Calculated properties

With hybrid DFT (HSE06), we obtain for a Pt dopant on a Cd site (Pt_Cd) in zincblende cadmium sulphide [F-43m] a zero-phonon line (ZPL) for electron capture at q = +1 of 1.26 eV, a lattice reorganization energy λ (e⁻ capture, initial q = +1) of 0.25 eV, an average phonon energy for electron capture in charge state +1 of 37 meV, a configuration-coordinate crossing-point barrier for electron capture by the +1 charge state of 1.00 eV, a peak emission energy Eem for electron capture at charge +1 (if radiative) of 1.01 eV and an emission linewidth at room temperature for electron capture by the +1 charge state of 0.29 eV.
Calculations on aqueous [Rh(C2H3N3)(OH)(H2O)4]²⁺ (octahedral, singlet, ligand bound by 1 ring N, protonated at ring N; ligand, in any protonation state: 1,2,4-triazole) with B3LYP-D4/C-PCM with no outer waters yield a rhodium–ring nitrogen bond length of 1.991 Å, a length of the Rh–O(H) bond of 1.964 Å, a shortest bond distance between rhodium and an aqua ligand of 2.051 Å and a max. rhodium–water bond length r(Rh–Ow) of 2.134 Å.
With DFT (r2SCAN), we obtain for the H interstitial neighboring an O vacancy defect (H_i–Vac_O) in alpha-quartz germania (charge +1, C1 symmetry, local vibrational mode: the 3rd highest of 4, a bend or wag of H across its bond to O, in a phonon gap) (remark: its lab check passed, but had no case like this) a harmonic vibrational wavenumber of 709 cm^-1 and a vibrational frequency in the harmonic approximation with one nearby O labelled as ¹⁸O rather than ¹⁶O of 702 cm^-1.
With r2SCAN+rVV10, we obtain for the reaction Hf* + F* + SiI4(g) → HfI* + SiFI3(g) at a top Hf atom (originally bonded to 6 F) on amorphous form of HfOF2 (1.39 nm² surface cell) (remark: not checked against measurements; one site of one small amorphous model) a reaction energy of the ligand's uptake of -0.14 eV.
With r2SCAN+rVV10, we obtain for a Sn dopant on a S site (Sn_S) in triclinic ordered GeSe0.25S0.75 [P-1] (ordered alloy, Wyckoff position 2i, coordinated by 3 Ge at an average distance of 2.43 Å) (remark: this charge state isn't settled) a QTAIM charge of the Sn atom with the defect in the +3 charge state of 0.69 e, a QTAIM charge of the Sn atom with the defect in the +1 charge state of 0.37 e, a QTAIM charge of the Sn atom with the defect in the 0 charge state of 0.27 e, a QTAIM charge of the Sn atom with the defect in the -1 charge state of 0.11 e and a QTAIM charge of the Sn atom with the defect in the -2 charge state of 0.03 e.
Calculations on an O atom (of a hydroxyl; neighbours Zn at 1.98 Å (which has 5 O), Zn at 2.19 Å (5 O), In at 2.28 Å (4 O); H at 0.976 Å; 0.98 Å from the defect) at interstitial H (charge -1; as a hydroxyl; nearest metals Zn at 2.5 Å, Zn at 2.7 Å, In at 2.7 Å, In at 3.0 Å and In at 3.0 Å) in a-InZnO (In:Zn = 2:1) with DFT (r2SCAN) (remark: not checked against measurements; a learned potential made the glass; the structure isn't a minimum in HSE06; it may ionize in a larger cell; metals trap two of the electrons, and in HSE06 such forms are almost never as stable as charge +1; includes a lasting rearrangement of the glass; without the cell's charged background, about 0.2 eV higher per unit of positive charge; with the core hole its sign may differ) yield an O 1s BE shift (initial state only) vs. mean O BE of the defect-free film of 0.14 eV and an initial-state ΔBE(O 1s) vs. the same atom without the defect of 0.29 eV.
With DLPNO-CCSD(T)/CBS//B3LYP-D4 plus ωB97M-V/SMD solvation, we obtain for the reaction of the F⁻ anion with SiF3–NHCH3 (model compound for SiCN) that cleaves the Si–N linkage in water (1 M etchant, 3 more waters treated explicitly, associative channel) (remark: this method missed its lab check; in ωB97M-V/SMD it lies below a neighboring minimum, so is no barrier from that side) a free energy of the second transition state (formation of the Si–O bond) relative to the isolated reactants at 25 °C of 16.9 kJ mol⁻¹ and a free energy of the third transition state (3 hydrogen transfers) relative to the isolated reactants at 25 °C of 20.5 kJ mol⁻¹.
Calculations on hexagonal 2H-MoS2 (P63/mmc) with Mo sites 3.12% occupied by Ta (5.8×10²⁰ dopants/cm³) (bulk layered material, ordered neutral dopants, lattice constants fixed at pristine r2SCAN+rVV10 values, SOC neglected) with LAK on r2SCAN+rVV10 geometries (remark: not checked against measurements) yield a v_doped/v_undoped (band velocity at the Fermi surface, supercell folding corrected) of 0.98, an unfolded-band spectral weight at kF of 84 %, a Ta character of the band at the Fermi surface of 4.1 % and a projected weight of the undoped band on the atom to be replaced, at the Fermi surface of 2.1 %.
Calculations on an O atom (bonded to 2 H, and to Hf of the surface; donating an H bond to F) of intact adsorbed H2O on fluorinated (-111) face of monoclinic-phase HfO2 carrying 18.3 fluorine atoms per square nanometer (surface coverage 0.76 nm⁻²) with r2SCAN ΔSCF on r2SCAN+rVV10 geometries (remark: not checked against measurements; the surface is metastable, as it has a lower form; a bond of the surface opens) yield an EB(O 1s) − EB(O 1s of O bonded to 2 H in gas-phase H2O) of 0.98 eV, an initial-state component of the O 1s binding energy shift with respect to O coordinated by 2 H atoms in gaseous H2O of 3.05 eV and a core-hole screening part of the O 1s CLS relative to O coordinated to 2 H in an isolated H2O molecule of -2.07 eV.
With HSE06 on r2SCAN geometries, we obtain for a Ga atom (bonded to 4 O; 3.50 Å from the defect) at an O vacancy holding one H (charge -1; as H on metal; the missing O was bonded to 1 Ga and 3 Zn; nearest metals Ga at 1.8 Å, Zn at 1.9 Å, Zn at 2.5 Å, Zn at 2.9 Å and Zn at 3.3 Å) in amorphous In-Ga-Zn oxide (In:Ga:Zn = 2:1:3) (remark: such values missed their lab check; a learned potential made the glass; it may ionize in a larger cell; metals trap two of the electrons, and in HSE06 such forms are almost never as stable as charge +1; the sign means little, as η is near 1) a ⁷¹Ga NMR quadrupolar coupling parameter C_Q of -6.1 MHz.
With ωB97M-V//r2SCAN+rVV10, we obtain for acetylacetone (enol) adsorbed on bare diamond(100), with symmetric dimers (2×1) (molecularly adsorbed at 0.99 per nm²) (remark: the same calculation in r2SCAN+rVV10 missed its lab check; at best metastable, as a reacted form is lower in r2SCAN+rVV10) an Ead (negative values indicate attraction to the surface) of -5.75 eV.
With ωB97M-V without VV10//ωB97X-D3(BJ), we obtain for gaseous IrCp(vtms)(CO) (name: carbonyl(cyclopentadienyl)(vinyltrimethylsilane)iridium) (remark: not checked against measurements) a static isotropic electronic polarizability α_iso of 27.7 Å3.
Calculations on the reaction Cu* + Br* + Hhfac(g) → Cu vacancy + Cu(hfac)(g) + HBr(g) at a top Cu atom (originally bonded to 3 Br) on CuBr(110) (1.78 nm² cell) with r2SCAN+rVV10 (remark: this method missed its lab check on which materials etch; the whole slab distorted, so it may not be the real surface) yield an overall reaction energy per removed atom of 3.00 eV.
Calculations on an O atom (bonded to 1 Al at 1.82 Å and 2 Zr at 2.08 to 2.13 Å; 2.5 Å from the defect's centre; at the interface) at an O vacancy (charge 0; 1.8 Å into the amorphous ZrO2 from the interface) in a stack of non-crystalline ZrO2 layer over a non-crystalline Al2O3 underlayer with hybrid DFT (HSE06) (remark: one small model of the interface) yield an IAO atomic charge of oxygen in the electronic ground state of -0.82 e.
Calculations on HF2⁻ attack on a GeH2F-SiH3 cluster representing SiGe with Ge–Si bond rupture in aqueous medium (1 M etchant, 3 more waters treated explicitly, associative channel) with ωB97M-V/C-PCM//B3LYP-D4 (remark: this method missed its lab check) yield a G(reactant complex) − G(separated reactants) at 25 °C of 16.0 kJ mol⁻¹, a free energy of intermediate 1 (adduct) at 25 °C with respect to the separated reactants of 15.8 kJ mol⁻¹, a G(INT2) − G(separated reactants) at 25 °C (bond broken, new group on the center) of 154.6 kJ mol⁻¹ and a Gibbs energy ΔG of the post-reactive complex relative to the reactants at infinite separation (25 °C) of -16.5 kJ mol⁻¹.
With DFT (r2SCAN), we obtain for an O atom (bonded to 2 Ga and 1 Zn; 3.49 Å from the defect) at interstitial H (charge -1; as H on metal; nearest metals Ga at 1.6 Å, Ga at 2.5 Å, Zn at 2.6 Å, Ga at 2.9 Å and Ga at 3.1 Å) in a-GaZnO (Ga:Zn = 2:1) (remark: not checked against measurements; a learned potential made the glass; usually not the lowest form at this charge; without the cell's charged background, about 0.2 eV higher per unit of positive charge; with the core hole its sign may differ) an O 1s BE shift (initial state only) vs. mean O BE of the defect-free film of -0.33 eV and an initial-state ΔBE(O 1s) vs. the same atom without the defect of -0.04 eV.